{"formula": "PbMoSe4", "sg": "P3m1", "case": "on the lattice of SnMoSe4", "xc": "MS2", "theoretical bandgap energy [eV]": 0.00}
{"formula": "ordered Sn0.25Ge0.25Si0.5O2", "sg": "Pm, #6", "case": "uniaxial strain ε = +2.4% along [001]", "xc": "PBE0@PBE", "theoretical bandgap energy [eV]": 4.95}
{"formula": "CuZnO2", "sg": "R-3m", "xc": "DFT (PBEsol)", "theoretical bandgap energy [eV]": 0.00}
{"formula": "Nb3W4Mo", "sg": "Cmm2, #35", "case": "ε_biax = +2% in the (001) plane", "xc": "DFT (PBEsol)", "theoretical bandgap energy [eV]": 0.00}